formula, space group, system, theory, DOS within ~0.2 eV of EF [states/eV per atom]
hexagonal Ca2Pd6As3(10-10) surface, P-62m, 6.3 Å slab, HSE06, 0.506